{"formula": "aluminum nitride", "case": "titanium-zinc pair (Ti_Al–Zn_Al), charge -1, spin 1/2, about Cs symmetry, nucleus: Ti with 4 N at 1.90 to 2.10 Å, part of the defect and with the most spin", "xc": "hybrid DFT (HSE06)", "remark": "transition-metal guests' couplings missed their lab check; much of the isotropic part may be the PAW potential's error; the orbital term is left out, and may be large", "principal titanium-47 hyperfine parameter closest to zero [MHz]": 23.1, "⁴⁷Ti hyperfine matrix eigenvalue with the second-largest absolute value [MHz]": 23.6, "⁴⁷Ti hyperfine matrix eigenvalue with the largest absolute value [MHz]": 71.4, "core-polarization contribution to the ⁴⁷Ti isotropic hyperfine coupling [MHz]": 55.5}
{"formula": "MgO", "sg": "Fm-3m", "case": "Ti on Mg's site next to interstitial H, charge 0, spin 1/2, about Cs symmetry, nucleus: Ti with 1 H at 1.62 Å and 6 O at 2.15 to 2.18 Å, part of the defect and with the most spin", "xc": "hybrid DFT (HSE06)", "remark": "transition-metal guests' couplings missed their lab check; much of the isotropic part may be the PAW potential's error; the orbital term is left out, and may be large", "principal titanium-47 hyperfine parameter closest to zero [MHz]": 28.7, "⁴⁷Ti hyperfine matrix eigenvalue with the second-largest absolute value [MHz]": 29.6, "⁴⁷Ti hyperfine matrix eigenvalue with the largest absolute value [MHz]": 78.2, "core-polarization contribution to the ⁴⁷Ti isotropic hyperfine coupling [MHz]": 58.8}
{"formula": "β-silicon nitride", "case": "silicon-titanium pair (Si_N–Ti_Si), charge +2, spin 3/2, on the N site with 3 Si at a mean 1.74 Å, about Cs symmetry, nucleus: Ti with 5 N at 2.34 to 2.75 Å and 3 Si at 2.56 to 2.66 Å, part of the defect and with the most spin", "xc": "hybrid DFT (HSE06)", "remark": "transition-metal guests' couplings missed their lab check; the ground state is unsure; much of the isotropic part may be the PAW potential's error; the orbital term is left out, and may be large", "principal titanium-47 hyperfine parameter closest to zero [MHz]": 16.6, "⁴⁷Ti hyperfine matrix eigenvalue with the second-largest absolute value [MHz]": 17.9, "⁴⁷Ti hyperfine matrix eigenvalue with the largest absolute value [MHz]": 20.1, "core-polarization contribution to the ⁴⁷Ti isotropic hyperfine coupling [MHz]": 36.4}
{"formula": "antiferrodistortive strontium titanate", "case": "iridium incorporated on the titanium sublattice (Ir_Ti), charge +1, spin 1, about C1 symmetry, nucleus: Ti with 6 O at 1.86 to 2.11 Å, 3.99 Å from the atom with the most spin, mean of 2 alike", "xc": "hybrid DFT (HSE06)", "remark": "hardly checked against measurements for such a metal; some of the distortion may be the host's own", "principal titanium-47 hyperfine parameter closest to zero [MHz]": 0.52, "⁴⁷Ti hyperfine matrix eigenvalue with the second-largest absolute value [MHz]": 0.59, "⁴⁷Ti hyperfine matrix eigenvalue with the largest absolute value [MHz]": 0.61, "core-polarization contribution to the ⁴⁷Ti isotropic hyperfine coupling [MHz]": -0.06}